DFT results

optB88-vdW//rev-vdW-DF2 gives the dissociation of adsorbed Ru(CO)4 to adsorbed Ru(CO)3 and CO on the Ru(0001) surface with NH preadsorbed at a coverage of 7.9 nm⁻² (A = 1.02 nm²) (remark: the same calculation in rev-vdW-DF2 missed its lab check on clean surfaces' barriers; the layer rearranges into a higher form than its reference, and a lower one may exist; the top lies below the separated reactants or products) an apparent activation barrier, referenced to the gas-phase reactant of -3.25 eV.

rev-vdW-DF2 gives the reaction Rh(EtCp)(cod)* → Rh(cyclo[C(CHCH3)CHCHCHCH])(cod)* + H* on Rh(211) (cod: 1,5-cyclooctadiene) (remark: this method missed its lab check) an apparent activation barrier, referenced to the gas-phase reactant of -2.74 eV.

optB88-vdW//rev-vdW-DF2 predicts that the reaction MoO2Cl2* → MoO2Cl* + Cl* on Mo(110) precovered with 14.3 Al per nm² (1.12 nm² cell) (remark: the same calculation in rev-vdW-DF2 missed its lab check on clean surfaces' barriers) has an apparent activation barrier, referenced to the gas-phase reactant of -3.54 eV and an E_TS(covered) − E_TS(clean), both relative to the gas phase of 0.93 eV.

rev-vdW-DF2 predicts that Ir(hfac)(CO)2* → Ir(hfac)(CO)* + CO* on Ir(111) with 23.0 B atoms nm⁻² preadsorbed (1.61 nm² cell, hfac: hexafluoroacetylacetonate) (remark: this method missed its lab check on clean surfaces' barriers; the layer has a lower arrangement that the search missed; the surface itself rearranges; the layer rearranges into a higher form than its reference, and a lower one may exist; the search may have missed a lower arrangement of the layer) has an apparent activation barrier, referenced to the gas-phase reactant of -2.93 eV and an E_TS(covered) − E_TS(clean), both relative to the gas phase of -0.40 eV.